Simulation summary

TaP [I4₁md, No. 109], uniaxial [001] strain of -1.2% / DFT (PBEsol) / total energy per atom referenced to zero strain 1.828 meV atom⁻¹ / uniaxial stress σ (positive in tension) -2.821 GPa
AlGaSe₃ [R3c, No. 161] / DFT (PBEsol) / C33 133.2 GPa / C44 24.68 GPa / Poisson's ratio (Voigt–Reuss–Hill average) 0.321 / polycrystalline P-wave velocity 4.744 km s⁻¹ / speed of sound (shear waves, polycrystal) 2.437 km s⁻¹ / elastic Debye temperature θ_D 295.5 K
Au₃Sr₂Ge [R3̄m, No. 166], (0001) in-plane biaxial strain of +1.5% / MACE-MPA-0 (machine-learned potential) / total energy per atom referenced to zero strain 2.036 meV atom⁻¹ / avg. in-plane stress (+ = tension) 0.929 GPa
LaBr2I [R-3m] / DFT (r2SCAN) / calculated E_g (direct) 2.539 eV
CuZrSi₂ [P4/nmm, No. 129] / DFT (r2SCAN) / calculated energy gap 0.00 eV
InAuNi [Imma, No. 74], uniaxial [010] strain of +3% / DFT (r2SCAN) / longest Ni bond length in the first coordination shell 2.755 Å / mean strain normal to the load axis -0.988 %
Ni₂CuW [I4̄m2, No. 119] / DFT (r2SCAN) / bulk resistivity × MFP, basal plane 8.118 10⁻¹⁶ Ω m² / out-of-plane (c-axis) ρλ product 28.25 10⁻¹⁶ Ω m²
Sc₂PS [C2/m, No. 12] / TPSS / density of states within about 0.4 eV of the Fermi energy 0.379 states/eV per atom
Al₅P₃Sb₂ [R3m, No. 160] / hybrid DFT (HSE06) / electron effective mass m* 0.35 m₀
Pt₃Ba [R3̄m, No. 166], uniaxial strain ∥ [112̄0]: -4.5%, transverse dimensions constant / DFT (PBEsol) / calculated energy gap 0.00 eV
InAuSc₂ [P4/mmm, No. 123] / r2SCAN+SOC / mean atomic volume 20.8 Å3/atom
Be2Zn3CdS4Te2 [P1] / DFT (PBEsol) (remark: doubtful) / hole effective mass (harmonic mean over directions) 0.484 m₀
W₂InCsO₈ [P3̄m1, No. 164], (101̄0) in-plane biaxial strain of -3% / DFT (PBEsol) / lowest optical phonon frequency at Γ (imaginary shown as negative) -44.99 cm^-1 / average ε_∞ 2.929 / direction-averaged n(0) 1.712
Cu₂YLaO₂Te₂ [P4mm, No. 99] / MACE-MPA-0 (machine-learned potential) / lowest optical phonon frequency at Γ (imaginary shown as negative) 50.29 cm^-1
Au3TaS3Te [R3m] / PET-MAD-S 1.6 (machine-learned potential) / C44 25.43 GPa / Poisson's ratio (Voigt–Reuss–Hill average) 0.282 / polycrystalline P-wave velocity 2.897 km s⁻¹ / speed of sound (shear waves, polycrystal) 1.596 km s⁻¹ / elastic Debye temperature θ_D 177.9 K
MoHfTe₄ [P2, No. 3] / SCAN / density of states within about 0.4 eV of the Fermi energy 0.609 states/eV per atom
Al₃Cu₂ [P3̄m1, No. 164], +1.2% shear deformation between [112̄0] and [0001] / r2SCAN+D3(BJ) / density of states within about 0.2 eV of the Fermi energy 0.211 states/eV per atom
AgIrLa₂ [P2₁/m, No. 11] / DFT (PBEsol) / bulk modulus B 63 GPa
SrCa3Hg2Ge2 [P-4m2] / MACE-MPA-0 (machine-learned potential) (remark: doubtful) / excess enthalpy over a mechanical mixture of Fm3̄m Sr₂HgGe and Fm3̄m Ca₂HgGe 9.222 meV atom⁻¹
PtPdRb₄H₄ [Cmmm, No. 65] / DFT (r2SCAN) / ΔH_f -0.33 eV atom⁻¹
HfY₂As₃ [P3̄m1, No. 164], fixed Y₂HfP₃ cell / DFT (PBEsol) / density of states within about 0.2 eV of the Fermi energy 0.263 states/eV per atom / polarization-averaged intraband plasma energy 4.178 eV / ab-plane unscreened plasma frequency 4.525 eV / intraband plasma energy for polarisation parallel to the c axis 3.378 eV / bulk resistivity × MFP, directional mean 21.31 10⁻¹⁶ Ω m² / bulk resistivity × MFP, basal plane 18.12 10⁻¹⁶ Ω m²
Cd₂MgTe₃ [P3m1, No. 156] / M06 / calculated E_g (direct) 2.266 eV
InNdOSe₂ [P4/nmm, No. 129], at 4.5 GPa / hybrid DFT (HSE06) / mean atomic volume 20.9 Å3/atom
Ge₄SSe₇ [P3m1, No. 156] / r2SCAN+rVV10 / ΔH_f -0.19 eV atom⁻¹
La₄Ba₃O₉ [R3̄, No. 148] / DD-r2SCANH / calculated energy gap 5.27 eV
Heusler Ru₂VSi / r2SCAN-L (remark: not the ground state) / mean atomic volume 13.0 Å3/atom
AuAs₃O₈ [C2/m, No. 12] / DFT (r2SCAN) (remark: doubtful: two programs disagree under PBEsol) / mean atomic volume 14.4 Å3/atom
Ga₂Zn₆Ca₃Sr [R3m, No. 160] / PET-OMat-S (machine-learned potential) / C44 22.74 GPa / Poisson's ratio (Voigt–Reuss–Hill average) 0.243 / polycrystalline P-wave velocity 3.437 km s⁻¹ / speed of sound (shear waves, polycrystal) 2.003 km s⁻¹ / elastic Debye temperature θ_D 238.2 K
SnAu₅ [R32, No. 155], uniaxial strain ∥ [0001]: +1.5%, transverse dimensions constant / hybrid DFT (HSE06) / calculated energy gap 0.00 eV; vs experimental value: unstrained SnAu5 (R32): band gap = 0 eV (a metal, no gap)
ZrSiC₂ [P3m1, No. 156] / AM05 / calculated E_g (direct) 0.862 eV
InAuRa₂O₄ [P4/mmm, No. 123], (110) in-plane biaxial strain of +0.75% / B3PW91 / calculated E_g (direct) 3.099 eV
Zn₃La₂Ca [P4/mmm, No. 123] / hybrid DFT (HSE06) / calculated energy gap 0.00 eV